Simulation summary

formula, case, functional, remark, result
"OH-terminated a-SiO2, 4.1 OH/nm²", "etch step (*O)2Si(OH)2 + H2O(g) → (*O)Si(OH)3 + *OH (H2O breaking the Si-O back bond, with a neighbouring group of the surface as the proton's relay), at a site where one Si atom starts bonded to O at 1.60, O at 1.63, O at 1.64, O at 1.64 Å, 1.45 nm² cell", HSE06-D3(BJ)//r²SCAN+rVV10, "not checked against measurements; one patch of a glass that a learned potential made; one site of one small amorphous model; the surface is metastable, as it has a lower form", "adsorption energy before reaction (negative if bound) -0.65 eV; reaction energy (from the separated reactants to the product) -0.14 eV; reaction energy (from the separated reactants to the product, at the best site found) -0.42 eV"
OH-covered a-InGaZnO4 with 6.9 OH nm⁻², "reaction O-Zr(NMe2)3* + H2O → O-Zr(NMe2)2(OH)* + HNMe2 (co-reactant's ligand exchange; following O-H* + Zr(NMe2)4 → O-Zr(NMe2)3* + HNMe2; the grafted Zr is bonded to one O and one OH of the surface), 1.16 nm² cell", HSE06-D3(BJ)//r²SCAN+rVV10, not checked against measurements; one patch of a glass that a learned potential made, "adsorption energy before reaction (negative if bound) -1.07 eV; reaction energy (from the separated reactants to the separated products) -1.05 eV; reaction energy (from the separated reactants to the adsorbed products, before desorption) -1.30 eV; desorption energy of the gaseous product 0.25 eV"